With DFT-LDA, we obtain for PbSnCl$_{2}$I$_{2}$ (P$\bar{1}$) a formation energy from the elements of -1.06 eV/atom.
With PBEsol+SOC, we obtain for BaTe3 (P-421m) a formation energy from the elements of -0.92 eV/atom.
Calculations on Ga2B2P3Sb (R3m) with DFT-LDA yield a formation energy from the elements of -0.09 eV/atom.
Calculations on AlNiCuHf (F$\bar{4}$3m) with TPSS yield a formation energy from the elements of -0.49 eV/atom.
With PET-OMat-S (machine-learned potential), we obtain for ZnAlBiTe (R3m) a formation energy from the elements of -0.18 eV/atom.
Calculations on AgInCu (P2$_{1}$/m) with HSE (remark: doubtful: it includes the strain energy of another functional's geometry) yield a formation energy from the elements of -0.01 eV/atom.
With RPA@r2SCAN, we obtain for AuCNS (R3m) a formation energy from the elements of 0.53 eV/atom.
Calculations on Sc2TiB6 (P6/mmm) with DFT-LDA yield a formation energy from the elements of -0.98 eV/atom.
Calculations on Al$_{2}$In$_{2}$NAs$_{3}$ (P$\bar{4}$m2) with PBEsol+D3(BJ)-ATM yield a formation energy from the elements of -0.13 eV/atom.
Calculations on Al2S2Se (I41md) with PET-OMat-S (machine-learned potential) yield a formation energy from the elements of -1.01 eV/atom.
With r²SCAN, we obtain for AgPdSrBa (F$\bar{4}$3m) a formation energy from the elements of -0.37 eV/atom.
Calculations on Cu$_{6}$S$_{2}$Se (I4/mmm) with DFT-LDA yield a formation energy from the elements of -0.04 eV/atom.